Simulation summary

We ran optB88-vdW on rev-vdW-DF2 geometries on an ordered monolayer of the phosphonic acid C18H39O3P (R-PO(OH)2 → RPO3H* + ½ H2, R = octadecyl) on bare Au(111) (3.43 molecules per nm², 1 per cell) (remark: not checked against measurements; without the herringbone reconstruction) and found that its reaction energy per molecule (from the uncoated surface and the gas, negative if favourable) is -2.57 eV. We ran rev-vdW-DF2 on an ordered monolayer of the phosphonic acid C10H6F17O3P (R-PO(OH)2 → RPO3* + H2, R = 1H,1H,2H,2H-perfluorodecyl) on bare Ru(0001) (2.27 molecules per nm², 1 per cell) (remark: not checked against measurements) and found that its reaction energy per molecule (from the uncoated surface and the gas, negative if favourable) is -2.27 eV, its reaction energy per area (from the uncoated surface and the gas, negative if favourable) is -5.1 eV/nm² and its work function of the uncoated surface is 5.34 eV. We ran optB88-vdW on rev-vdW-DF2 geometries on an ordered monolayer of the amine C8H19N (R-NH2 → RNH2*, R = octyl) on bare (0001) surface of α-Al₂O₃ (3.41 molecules/nm², 2 per cell) (remark: not checked against measurements) and found that its reaction energy per molecule (from the uncoated surface and the gas, negative if favourable) is -2.58 eV. We ran optB88-vdW on rev-vdW-DF2 geometries on an ordered monolayer of the sulfonic acid C6H6O3S (R-SO3H → RSO3* + H*, R = phenyl, H* on a surface anion) on clean (101) facet of anatase-phase TiO₂ (3.45 molecules/nm², 2 per cell) (remark: not checked against measurements) and found that its reaction energy per molecule (from the uncoated surface and the gas, negative if favourable) is -2.21 eV. We ran BEEF-vdW on rev-vdW-DF2 geometries on an ordered monolayer of the sulfonic acid C12H26O3S (R-SO3H → RSO3* + ½ H2, R = dodecyl) on clean Cu(100) single-crystal surface (3.94 molecules/nm², 1 per cell) (remark: not checked against measurements) and found that its reaction energy per molecule (from the uncoated surface and the gas, negative if favourable) is -1.85 eV and its work function of the uncoated surface is 4.73 eV. When an ordered monolayer of the silanetriol C6H3F5O3Si (O-H* + R-Si(OH)3 → O-Si(OH)2R* + H2O, R = pentafluorophenyl) on α-cristobalite SiO₂(101) surface with 4.9 single silanol groups per nm² (2.45 molecules/nm², 1 per cell) is calculated with BEEF-vdW on rev-vdW-DF2 geometries (remark: not checked against measurements; the silanes aren't cross-linked), the reaction energy per molecule (from the uncoated surface and the gas, negative if favourable) is -0.98 eV. We ran BEEF-vdW on rev-vdW-DF2 geometries on an ordered monolayer of the sulfonic acid C4H10O3S (R-SO3H → RSO3* + ½ H2, R = butyl) on clean Co(0001) single-crystal surface (3.17 molecules/nm², 1 per cell) (remark: not checked against measurements) and found that its reaction energy per molecule (from the uncoated surface and the gas, negative if favourable) is -1.07 eV and its work function of the uncoated surface is 5.14 eV. When an ordered monolayer of the sulfonic acid C4H10O3S (R-SO3H → RSO3* + H*, R = butyl, H* on a surface anion) on unmodified HfO₂(001) in the monoclinic phase (2.53 molecules/nm², 2 per cell) is calculated with r2SCAN+rVV10 on rev-vdW-DF2 geometries (remark: not checked against measurements; includes a rearrangement of the surface), the reaction energy per molecule (from the uncoated surface and the gas, negative if favourable) is -3.63 eV. We ran optB88-vdW on rev-vdW-DF2 geometries on an ordered monolayer of the thiol C4H10S (R-SH → RS* + ½ H2, R = butyl) on unmodified TiN (100) surface (3.2 molecules/nm², 2 per cell) (remark: not checked against measurements) and found that its reaction energy per molecule (from the uncoated surface and the gas, negative if favourable) is -1.66 eV. When an ordered monolayer of the phosphonic acid C10H6F17O3P (R-PO(OH)2 → RPO3H* + ½ H2, R = 1H,1H,2H,2H-perfluorodecyl) on clean Ta(110) single-crystal surface (3.72 molecules/nm², 2 per cell) is calculated with optB88-vdW on rev-vdW-DF2 geometries (remark: not checked against measurements), the reaction energy per molecule (from the uncoated surface and the gas, negative if favourable) is -4.14 eV. When an ordered monolayer of the thiol C4H10S (R-SH → RS* + H*, R = butyl, H* on a surface anion) on bare monoclinic ZrO2(-111) (4.51 molecules per nm², 2 per cell) is calculated with rev-vdW-DF2 (remark: not checked against measurements; protons moved, so the layer isn't quite the equation's product), the reaction energy per molecule (from the uncoated surface and the gas, negative if favourable) is -1.32 eV and the reaction energy per area (from the uncoated surface and the gas, negative if favourable) is -5.9 eV/nm². When an ordered monolayer of the phosphonic acid C11H25O4P (R-PO(OH)2 → RPO3H* + H*, R = 11-hydroxyundecyl, H* on a surface anion) on unmodified WO₃(001) in the monoclinic phase (3.69 molecules/nm², 2 per cell) is calculated with optB88-vdW on rev-vdW-DF2 geometries (remark: not checked against measurements; protons moved, so the layer isn't quite the equation's product), the reaction energy per molecule (from the uncoated surface and the gas, negative if favourable) is -3.33 eV. We ran rev-vdW-DF2 on an ordered monolayer of the phosphonic acid C4H11O3P (R-PO(OH)2 → RPO3* + H2, R = butyl) on clean W(110) single-crystal surface (4.04 molecules/nm², 2 per cell) (remark: not checked against measurements) and found that its reaction energy per molecule (from the uncoated surface and the gas, negative if favourable) is -3.63 eV, its reaction energy per area (from the uncoated surface and the gas, negative if favourable) is -14.7 eV/nm² and its work function of the uncoated surface is 5.07 eV. We ran optB88-vdW on rev-vdW-DF2 geometries on an ordered monolayer of the sulfonic acid C8H18O3S (R-SO3H → RSO3* + ½ H2, R = octyl) on clean Mo(110) single-crystal surface (4.77 molecules/nm², 1 per cell) (remark: not checked against measurements) and found that its reaction energy per molecule (from the uncoated surface and the gas, negative if favourable) is -3.50 eV. We ran optB88-vdW on rev-vdW-DF2 geometries on an ordered monolayer of the thiol C12H10S (R-SH → RS* + H*, R = biphenyl-4-yl, H* on a surface anion) on unmodified Cu₂O (111) surface (4.84 molecules/nm², 3 per cell) (remark: not checked against measurements; a non-stoichiometric surface may be more stable; the molecules pull a cation off the surface, and may etch it) and found that its reaction energy per molecule (from the uncoated surface and the gas, negative if favourable) is -2.46 eV. We ran BEEF-vdW on rev-vdW-DF2 geometries on an ordered monolayer of the alkyne C12H5F17 (Si-H* + R-C≡CH → Si-CH=CHR*, R = 1H,1H,2H,2H-perfluorodecyl) on H-terminated Si(100)-(2×1) (one H per dimer atom) (3.38 molecules/nm², 2 per cell) (remark: not checked against measurements) and found that its reaction energy per molecule (from the uncoated surface and the gas, negative if favourable) is -2.74 eV.